r²SCAN predicts that Tc₂VTi (space group Fm3̄m, No. 225) has a volumetric mass density of 8.66 g/cm^3, an energy relative to competing phases of 6 meV per atom, an E_coh of 5.97 eV atom⁻¹ and a N(EF) of 0.71 per eV per atom.
r²SCAN gives NpCuTe₂ (space group P2₁/c, No. 14) a volumetric mass density of 8.51 g/cm^3 and an E_coh of 4.12 eV atom⁻¹.
r²SCAN predicts that FeSb3 (space group Im-3) has a volumetric mass density of 7.18 g/cm^3, an energy relative to competing phases of 49 meV per atom, an E_coh of 3.03 eV atom⁻¹ and a N(EF) of 0.16 per eV per atom.
r²SCAN predicts that Ni₄Cu₃BiO₁₂ (space group Im3̄, No. 204) has a volumetric mass density of 7.35 g/cm^3, an energy relative to competing phases of 7 meV per atom, an E_coh of 4.28 eV atom⁻¹ and a N(EF) of 0.17 per eV per atom.